DFT results

The (112̄0) facet of Br₆KNaTe in P312, trigonal (film 14.7 angstroms in thickness) was studied in EV93, where its EA equals 4.45 eV. Within HSE06 hybrid DFT, the (110) facet of rock salt gallium nitride (film 10.5 angstroms in thickness) is found to have an EA of 4.40 eV. Measurements on GaN (P63mc) find an electron affinity of 4.1 eV (n-type). Within DFT (PBEsol), the (010) facet of monoclinic Cu₂S₃Si (film 11.0 angstroms in thickness) is found to have an EA of 4.62 eV. Within DFT (PBEsol), a nanosheet of GeO (germanium monoxide) is found to have an EA of 3.03 eV. The (100) facet of cesium lithium chloride (CsLiCl₂) in P4/nmm, tetragonal (film 12.1 angstroms in thickness) was studied in DFT (PBEsol), where its EA equals 1.28 eV. Within r2SCAN+D3(BJ)-ATM, the (010) facet of barium strontium germanide (BaSrGe₂) in Pmc2₁, orthorhombic (film 6.3 angstroms in thickness) is found to have an EA of 2.16 eV. Within HSE12s, the (001) facet of CuTa₂O₆ (copper(II) tantalate) in P1̄, triclinic (film 11.9 angstroms in thickness) (remark: not the ground state) is found to have an EA of 1.88 eV. Within DFT (PBEsol), the (110) facet of K₂NiF₆ (potassium hexafluoronickelate(IV)) in Fm3̄m, cubic (film 5.7 angstroms in thickness) is found to have an EA of 6.05 eV. Within rVV10, a nanosheet of ClFeO₄W in P4/nmm, tetragonal (2-layer stack) (remark: not the ground state) is found to have an EA of 6.87 eV. Within optPBE-vdW, the (110) facet of AgBaSbSe₃ in P2₁/m, monoclinic (film 11.3 angstroms in thickness) is found to have an EA of 3.32 eV. The (110) facet of full-Heusler AuBa₂Sb (film 11.5 angstroms in thickness) was studied in r2SCAN meta-GGA, where its EA equals 2.46 eV. Within mBEEF, the (101̄0) facet of KN₃ (potassium azide) in R3̄m, rhombohedral (film 10.7 angstroms in thickness) is found to have an EA of 1.88 eV. The (110) facet of strontium tin oxide (Sr₂Sn₃O₈) in C2/m, monoclinic (film 16.7 angstroms in thickness) was studied in HISS, where its EA equals 2.65 eV. Within TASK, a sheet of SbTeCl in P3m1 (2 layers) (remark: doubtful) is found to have an EA of 6.03 eV. The (100) facet of Cd₂SSe₄Zn₃ in C2, monoclinic (film 4.6 angstroms in thickness) was studied in r2SCAN+D4, where its EA equals 4.39 eV. Within r2SCAN+D3(BJ)+SOC, a nanosheet of Se₂Te in C2, monoclinic (3-layer stack) is found to have an EA of 3.99 eV. Within DFT (PBEsol), the (112̄0) facet of KHS (potassium hydrosulfide) in R3m, rhombohedral (film 12.3 angstroms in thickness) (remark: doubtful: this method may have relaxed the cell to another structure than the given one) is found to have an EA of 1.67 eV. Within DFT-LDA, a sheet of ScSiSe3 in R-3 (1 layer) is found to have an EA of 5.13 eV. The (001) facet of inverse trirutile Cr₂O₆Te (film 4.6 angstroms in thickness) was studied in r2SCAN meta-GGA, where its EA equals 3.83 eV. The (010) facet of AlAsGa₂Se₃ in Cm, monoclinic (film 9.7 angstroms in thickness) was studied in HSE12 (remark: doubtful: the cell's symmetry or starting geometry may have kept it from a lower structure), where its EA equals 3.81 eV. Within PBEsol+D3, a nanosheet of BGaNP is found to have an EA of 4.08 eV. Within HSE06 hybrid DFT, the (100) surface of Na3Tl2Br5 in C2/m (18.9 Å film) is found to have an EA of 2.54 eV. Within optB88-vdW, a nanosheet of Hf₃SSe₉Zr₂ in Cm, monoclinic (1 ML) is found to have an EA of 5.32 eV. A nanosheet of Mo₃S₂Se₃Te in Cm, monoclinic (1 ML) was studied in rev-vdW-DF2 (remark: doubtful), where its EA equals 3.66 eV. Within v2-sregTM, a nanosheet of Mo₂SeTe₃ in Cm, monoclinic (3-layer stack) (remark: doubtful) is found to have an EA of 4.59 eV. A (010)-oriented slab of In₅P₄Sb (roughly 11 Å in thickness, a {110} face of the cubic parent, outermost phosphorus substituted with arsenic) was studied in TASK, where its EA equals 3.42 eV. The (010) surface of CsNa2H3 in Immm (9.5 Å film) was studied in HSE06 hybrid DFT, where its EA equals 0.65 eV. The (100) surface of Rb2MgClBr3 in Immm (7.5 Å film) was studied in HSE06 hybrid DFT, where its EA equals 1.79 eV. The (112̄0) facet of AsBr₆KLi₂ in R3̄, rhombohedral (film 13.4 angstroms in thickness) was studied in r2SCAN meta-GGA, where its EA equals 3.98 eV. Within HSE06 hybrid DFT, the (010) surface of AuSn4Sb3 in Pmn21 (8.0 Å film) is found to have an EA of 4.15 eV. A nanosheet of BiGaGeTe₄ in C2/m, monoclinic (2-layer stack) was studied in vdW-DF2, where its EA equals 5.29 eV. Within HSE06 hybrid DFT, the (110) facet of orthorhombic lead chloride (film 7.2 angstroms in thickness) is found to have an EA of 2.85 eV.